| Compound | Symmetry | System | Functional | Remark | Result |
|---|---|---|---|---|---|
| AgAsO3 | C2/c | +1.8% shear strain between [100] and [010] | PBE+D4 | doubtful: it includes the strain energy of another functional's geometry | elastic strain energy 0.028 meV/atom |
| 1T-SnSe2 | - | -1.5% biaxial strain parallel to (0001) | rev-vdW-DF2 | - | elastic strain energy 3.940 meV/atom; ⟨σ∥⟩ (tension positive) -1.604 GPa |
| Sc2GaAlN4 | P3m1 | -2% biaxial strain in the (0001) plane | PET-OMAD-S+D3(BJ) (machine-learned potential) | - | elastic strain energy 7.775 meV/atom; ⟨σ∥⟩ (tension positive) -5.330 GPa |
| NaLaHf2O6 | I-42m | -2% biaxial strain in the (110) plane | r2SCAN | doubtful | elastic strain energy 14.05 meV/atom |
| orthorhombic HfTi2NbSi8 | Amm2 | +1.5% biaxial strain parallel to (001) | SevenNet-l3i5 (machine-learned potential) | - | elastic strain energy 5.753 meV/atom; ⟨σ∥⟩ (tension positive) 4.040 GPa |
| tetragonal In3GaAs2Sb2 | P-4m2 | +0.75% biaxial strain parallel to (001) | PET-OMAD-S (machine-learned potential) | - | elastic strain energy 0.674 meV/atom; ⟨σ∥⟩ (tension positive) 0.481 GPa |
| LaBiAl2O6 | I-42m | +3.6% biaxial strain in the (001) plane, other dimensions held | PBE | - | elastic strain energy 31.59 meV/atom; ⟨σ∥⟩ (tension positive) 11.74 GPa |
| hexagonal TiMoN2 | P-6 | uniaxial ε_[11-20] = +2%, ε⊥ = 0 | r2SCAN | - | elastic strain energy 6.021 meV/atom; uniaxial stress (+ tensile, − compressive) 9.406 GPa |
| tetragonal MgSnSeTe | P4/mmm | uniaxial strain ∥ [110]: -1.5% | PET-OMat-S (machine-learned potential) | - | elastic strain energy 2.183 meV/atom; uniaxial stress (+ tensile, − compressive) -1.733 GPa |
| rhombohedral InAlMgO4 | R3m | shear strain of +1.5% between the [11-20] and [0001] directions | PBE | - | elastic strain energy 0.576 meV/atom; shear component of the stress tensor 1.048 GPa |
| monoclinic Nb4As3P | C2 | +1.6% biaxial strain parallel to (010) | PBEsol | - | elastic strain energy 8.958 meV/atom; ⟨σ∥⟩ (tension positive) 5.420 GPa |
| rhombohedral GaAl4Sb5 | R3m | +0.75% biaxial strain parallel to (0001) | PET-OMAD-S (machine-learned potential) | - | elastic strain energy 1.128 meV/atom; ⟨σ∥⟩ (tension positive) 0.817 GPa |
| monoclinic CoNi3Si4 | Pm | shear strain of +3% between the [100] and [010] directions | GFN1-xTB (tight binding) | - | elastic strain energy 2.116 meV/atom; shear component of the stress tensor 1.691 GPa |
| tetragonal BaSrTi2O6 | P4/mmm | uniaxial strain ∥ [001]: +1% | PBE | - | elastic strain energy 0.857 meV/atom; uniaxial stress (+ tensile, − compressive) 2.304 GPa |
| trigonal Mo2Se3Te | P3m1 | -2.25% biaxial strain parallel to (0001) | PBE+D3(BJ) | - | elastic strain energy 14.42 meV/atom; ⟨σ∥⟩ (tension positive) -5.011 GPa |
| cubic perovskite KTaO3 | - | uniaxial strain ∥ [111]: -4.5% | rVV10 | - | elastic strain energy 21.90 meV/atom; uniaxial stress (+ tensile, − compressive) -11.81 GPa |